- AgBiTi2O6 (space group R3, #146): HSE06 with spin-orbit coupling proportion of Rashba-type spin texture at the VB edge calculated with HSE06 79 %
- Ba2Mg4Bi3Sb (space group P3m1, #156): r2SCAN modulus of rigidity 25 GPa, elastic modulus (E) 61 GPa